According to PBE0@PBE, a free-standing 2D crystal of HfSSe (space group R3m) (3-layer slab) (remark: doubtful) has an electron affinity of 5.43 eV.
According to PBEsol, B33 NiHf(001) (space group Cmcm) (film thickness 8.0 Å) has a density of states within about 0.2 eV of the Fermi level of 0.831 states/eV per atom.
According to PBE, NbTiHf2O8 (space group I-4m2) has a density of 8.255 g/cm³, a mean distance to the nearest neighbour of 2.155 Å, a lattice constant a of 5.008 Å, a lattice constant c of 10.04 Å, a mean distance from Nb to its 8 nearest neighbours of 2.147 Å and a mean distance from Ti to its 8 nearest neighbours of 2.155 Å.
At the r2SCAN+rVV10 level, VPBr (space group P63mc) shows a density of states within about 0.2 eV of the Fermi level of 0.533 states/eV per atom, a spin polarisation near the Fermi level of -48.89 % and a largest spin moment on one atom of 0.592 μB.
According to PBE, the (100) surface of CoPdSi2 (space group P21) (9.2 Å film) has a surface energy of 0.84 J/m².
According to PBE+D3(BJ), a sheet of 3R-MoS2 (space group R3m) (3 layers) has a cleavage energy of 0.55 J/m².
At the HSE06 level, the (100) surface of SiSn (space group Pmm2) (14.9 Å film, hydrogen-capped) shows a calculated band gap of 1.32 eV.
According to r2SCAN, Cu6Ni(100) (space group C2/m) (film thickness 8.3 Å) has a calculated band gap of 0.00 eV.
According to PBE, Hg substituting for Zn in Ag3Zn2 (space group R-3m) (1 in 14) has a density of states within about 0.4 eV of the Fermi level of 0.285 states/eV per atom.
According to PBEsol, Pb substituting for Li in NaLiAg2Cl4 (space group Pmm2) (1 in 4) has a substitution energy of 3.02 eV.
According to HSE06@PBE, ordered Sn0.5Ge0.5O2 (space group P-421m) has a calculated smallest direct gap of 2.795 eV.
At the rev-vdW-DF2 level, a free-standing 2D crystal of ZnSnSSe (space group R3m) (2-layer slab) shows a cleavage energy of 0.30 J/m².